DFT results

With r2SCAN+rVV10, we obtain for Na2ZnGe2Se6 (I4/mcm) an electron mass (in the ab plane) of 0.46 m_e and an electron mass (along c) of 0.45 m_e.